With HSE06, we obtain for Al2VO5 [Cmcm] an optical permittivity ε_opt of 3.89, a min ω_opt(Γ) of 128 cm^-1, a highest zone-centre phonon wavenumber with the longitudinal-optical (LO) correction of 960 cm^-1, a largest principal Born effective charge of V of 5.87 e and a largest principal refractive index of 2.02. Calculations on HoIn2 [Cmmm] with r²SCAN yield a phonon-limited resistivity at 300 K along the most conductive direction (r2SCAN) of 16.94 micro-ohm cm.